α-cristobalite SiO2(101) with 4.9 single silanols per nm², reaction Si-O-H* + Zr(NMe2)4 → Si-O-Zr(NMe2)3* + HNMe2 (next cycle's ligand exchange; following O-H* + SiCl4 → O-SiCl3* + HCl and then O-SiCl3* + H2O → O-SiCl2(OH)* + HCl and then O-SiCl2(OH)* + H2O → O-SiCl(OH)2* + HCl and then O-SiCl(OH)2* + H2O → O-Si(OH)3* + HCl; the grafted Si is bonded to one O of the surface), 1.63 nm² cell by HSE06-D3(BJ)//r2SCAN+rVV10 with a ωB97M-V cluster correction (remark: r2SCAN+rVV10 missed its lab check on barriers; no saddle was found; the barrier from the intact adsorbed state is unknown) => maximum rise in energy from any state to a later one on the full reaction and desorption profile 0.73 eV
reaction Ru(C2H5)Cp(CO)2* → Ru(cyclo[CCHCHCHCH])(C2H5)(CO)2* + H* on Ru(0001) precovered with 5.0 O per nm², surface cell area 1.59 nm² by rev-vdW-DF2 (remark: this method missed its lab check on clean surfaces' barriers) => transition-state energy relative to the adsorbed reactant 0.49 eV
surface of amorphous InGaZnO₄, initially bare, with 1.7 HBr per nm² added, recoil ejection of Br from the surface, 1.16 nm² slab at 0 K, Br launched at 4.917 eV along the outward normal from 0.52 Å below the top atom, 1 bond to substrate Ga, single run by r2SCAN molecular dynamics (remark: a learned potential made the glass) => maximum restoring force F_max on Br 2.14 eV/Å, Br rise at F_max 0.73 Å, polar emission angle as the Br comes clear of the surface 30 °, lateral KE of the ejected Br as it comes clear 0.20 eV, slab KE as Br clears the surface 0.33 eV, max. displacement in the slab as the Br gets clear 0.89 Å
reaction Si3H8* + Cl* → SiH3SiH2SiH2* + HCl* on Ni-terminated δ-Ni2Si(100) (axes b < a < c) precovered with 5.7 Cl per nm², surface cell area 1.05 nm² by optB88-vdW//rev-vdW-DF2 (remark: not checked against measurements; an adsorbed state may be short-lived; it may split as it lands; an adsorbate has partly split) => energy of reaction with all species adsorbed separately -0.04 eV